DFT results

At the r2SCAN level, a Ga atom (bonded to 4 O; 3.10 Å from the defect) at interstitial H (charge -1; as H on metal; nearest metals In at 1.9 Å, Zn at 1.9 Å, In at 2.3 Å, Ga at 3.1 Å and In at 3.3 Å) in InGaZnO$_{4}$ (amorphous, low density, 4.75 g/cm³) (remark: such values missed their lab check; a learned potential made the glass; usually not the lowest form at this charge; includes a lasting rearrangement of the glass) shows a quadrupole coupling C_Q of ⁷¹Ga of 23.1 MHz and a field-gradient asymmetry η of 0.83.